DFT results

TM gives Fe2PdPtTe8 (C2/m, #12) (remark: doubtful: it includes the strain energy of another functional's geometry) a formation energy referenced to the P2/m phases of FePdTe4 and FePtTe4 of 0.703 meV per atom.